First-principles data

With DFT-PBEsol, we obtain for BeHg<sub>2</sub>Zn<sub>2</sub>Te<sub>5</sub> (R3m, No. 160) a mean electron mass of 0.04 m_e.

Calculations on Cs<sub>2</sub>Na<sub>2</sub>TiTe<sub>4</sub> (C222, No. 21) with DFT (LDA) yield a mean electron mass of 1.44 m_e.

With DFT-PBEsol, we obtain for Mg2Hg2ZnS5 (I-4m2) a mean electron mass of 0.14 m_e.

With DFT-PBEsol, we obtain for Sb<sub>2</sub>Te<sub>2</sub>O<sub>7</sub> (C2/m, No. 12) a mean electron mass of 0.69 m_e.

Calculations on In<sub>4</sub>Bi<sub>3</sub>SbS<sub>4</sub> (P1, No. 1) with r²SCAN+D3(BJ) yield a mean electron mass of 0.16 m_e.

With WC, we obtain for PbHg<sub>3</sub>S<sub>4</sub> (I-42m, No. 121) (remark: doubtful) a mean electron mass of 1.01 m_e.

Calculations on IrTeI (P3m1, No. 156) with rev-vdW-DF2 (remark: doubtful: two programs disagree under rev-vdW-DF2) yield a mean electron mass of 0.42 m_e.

Calculations on Y<sub>2</sub>OH<sub>4</sub> (R-3m, No. 166) with r²SCAN-L yield a mean electron mass of 1.00 m_e.